Calculated properties

When a Si dangling bond (Si_3≡Si•) with added Cl near the Si2N2O/Si(001) interface (1.0 Å from interface 2 on the Si side) is calculated with r2SCAN (remark: one site in one model; shallow levels aren't counted; a lower structure may be missing), the Fermi-level-independent charge state within the band gap of Si is 0.00 e.
When a Si dangling bond (backed by three Si, a centre of the Pb family) with As in place of the Si near the interface of model 3 of the SiO2/Si(001) interface (0.9 Å from interface 1 on the Si side) is calculated with r2SCAN (remark: one site in one model; shallow levels aren't counted), the Fermi-level-independent charge state within the band gap of Si is 0.00 e.